First-principles data

We ran r2SCAN+rVV10 on MoOClF (Immm) and found that its heat of formation is -1.95 eV atom⁻¹. We ran r2SCAN on NaMgPd2 (P4/mmm) and found that its average volume per atom is 17.0 A^3/atom.